Q: What does rVV10 give for HfAs₂O₆F₂ (space group P3̄m1, no. 164) (on the lattice of HfP2O6F2)?
A: The lowest optical phonon frequency at Γ (imaginary shown as negative) is -112.3 cm^-1.

Task: estimate the HSE12s+SOC result for Y3Au2Ga (space group P4/mmm).
Answer: cell volume per atom 23 Å³ per atom

Task: estimate the PBEsol result for Nb₅Pt (space group Cmmm, no. 65) (remark: without LO-TO splitting).
Answer: highest Γ-point phonon frequency 245 cm^-1

Q: What does PBEsol give for CaTlSbBr₂Cl₄ (space group C2, no. 5) (-3% uniaxial strain along [001]) (remark: without LO-TO splitting)?
A: The highest Γ-point phonon frequency is 235 cm^-1.